Computed values

compound  system  theory  remark  result
substitutional Zr on the Ti site in amorphous Ti₃₅Al₁₅N₅₀  averaged over sites  RPBE on r2SCAN geometries  not checked against measurements; a learned potential made the glass; some hops don't start from their lowest state; only 2 sites gave a value; sites were chosen for an easy hop of the host's atom  solute–vacancy binding energy for an adjacent Ti vacancy (positive = attraction) 0.11 eV; activation energy of the vacancy hop relative to that of Ti itself (difference in barriers minus vacancy binding) -0.44 eV
substitutional Al on the Ti site in amorphous TiSi  averaged over sites  r2SCAN meta-GGA  not checked against measurements; a learned potential made the glass; sites were chosen for an easy hop of the host's atom  solute–vacancy binding energy for an adjacent Ti vacancy (positive = attraction) -0.29 eV